Cu14AlSn [Amm2, #38], neutral copper vacancy defect (Vac_Cu) (site 7 of 7), 48-atom cell; vdW-DF2; density of states within about 0.4 eV of the Fermi level 0.293 states/eV per atom
Ti2V6C4As3P [Cm, #8]; DFT (PBEsol); energy of mixing from TiV3C2P2 and TiV3C2As2 in the P3m1 structure 5.607 meV/atom
ilmenite CdSnO3 [R-3, #148], gadolinium replacing cadmium (Gd_Cd), 1 in 8; HSE06 hybrid DFT; calculated widest gap near the Fermi level 2.709 eV; calculated gap between filled and empty levels 0.000 eV [experiment: undoped CdSnO3 (ilmenite, R-3): band gap 3.07 eV]
Ag2CdSnS2Se2 [Fmm2], O substituting for S, 1 in 8; HSE06 hybrid DFT (remark: doubtful: it includes the strain energy of another functional's geometry); substitution energy -0.35 eV